Simulation summary

| crystal | symmetry | functional | result |
|---|---|---|---|
| monoclinic Au7Y3Si4 | C2/m | DFT (r2SCAN) | ΔH_f -0.63 eV/atom |
| tetragonal Ga2Nb3 | P4/mbm | DFT (r2SCAN) | product λ⟨ω²⟩ of EPC constant and mean square phonon frequency in r2SCAN, with any SOC correction 105 meV²; logarithmic average phonon frequency ω_log in r2SCAN, including any spin-orbit correction 19.0 meV |
| tetragonal Ir3WTi4(001) surface | I4/mmm | DFT (r2SCAN) | surface formation energy 2.53 J/m2 |
| hexagonal BiPd(21-30) surface | P63/mmc | DFT (r2SCAN) | work function Φ 4.33 eV |